[transition-state theory on ωB97M-V//r2SCAN+rVV10 with a CCSD(T) cluster correction] amorphous SiO2 surface with an OH density of 4.1 nm⁻², etch step (*O)2Si(OH)2 + HF(g) + HF(g) → (*O)2SiF(OH) + HF(g) + H2O(g) (HF replacing OH, with a second HF as the proton's relay), 1.45 nm² cell, Si site starting with 1.60, 1.63, 1.64 and 1.64 Å bonds to O (remark: r2SCAN+rVV10 missed its lab check on barriers; a higher saddle may lie on the way; one patch of a glass that a learned potential made; one site of one small amorphous model; the surface is metastable, as it has a lower form): base-10 logarithm of the forward rate constant in s⁻¹ at 25 °C, with the adsorbed state as the initial state = -2.0, base-10 logarithm of the forward rate constant in s⁻¹ at 250 °C, with the adsorbed state as the initial state = 4.0, base-10 logarithm of the forward rate constant in s⁻¹ at 600 °C, with the adsorbed state as the initial state = 7.1